DFT results

1. Na2PbSiSe4 [I-42m]: GGA-PBEsol min. optical phonon freq. at Γ (imag. as negative) 24.70 1/cm, orientationally averaged electronic relative permittivity ε_r,∞ 6.400, absorption edge at α = 10 μm⁻¹ 1.696 eV, refractive index n (λ = 589 nm) 1.584, refractive index n (λ = 193 nm) 2.083, k at 193 nm 1.331
2. 3C-SiC [F-43m], +1% biaxial strain in the (111) plane: GGA-PBEsol static relative permittivity 10.5; vs experiment: unstrained SiC (3C, F-43m): static permittivity 9.7 (298 K)
3. PdSiSe [Pca21]: r2SCAN meta-GGA ΔE_f -0.47 eV atom⁻¹
4. GaBAl3O8 [#8]: mBEEF (remark: doubtful: the average over energy may be far from the value at the Fermi level itself, and can even change the other way) near-Fermi-level density of states (DOS, window half-width ≈ 0.4 eV) 0.412 states/eV per atom
5. In2LaPt [Cmcm]: HSE06 hybrid DFT ΔE_f -0.93 eV atom⁻¹
6. Sn2CoNiSr [#129], -0.5% biaxial strain parallel to (001): CHGNet 0.3.0 (machine-learned potential) strain energy 0.279 meV atom⁻¹, ⟨σ_∥⟩ (tension positive) -0.429 GPa
7. SnCd4SiO8 [#10]: optB88-vdW ΔE_f -1.71 eV atom⁻¹
8. HfYSb [#129]: r2SCAN+rVV10 (remark: doubtful: it includes the strain energy of another functional's geometry) ΔE_f -0.87 eV atom⁻¹